cubic MnRuNiAl (space group F-43m) by SCAN+rVV10 => volume 12.4 Å³/atom